Computed values

According to r2SCAN+rVV10, a free-standing (011) film of 8 cation layers cut from polar orthorhombic (Pca21) Hf0.5Zr0.5O2 (polar axis c, Hf and Zr in alternate planes, with 1 × (O added as a peroxide) on each face per 37 Å² cell, faces named by its polarization as cut) (remark: not checked against measurements; the film left that phase as it relaxed, and what it became depends on the search) has an excess stress per face along the cell's 5.25 Å edge (positive if tensile) of -4.56 N/m, an excess stress per face perpendicular to the cell's 5.25 Å edge (positive if tensile) of 5.93 N/m and a magnitude of the shear excess stress per face along the cell's 5.25 Å edge of 0.17 N/m.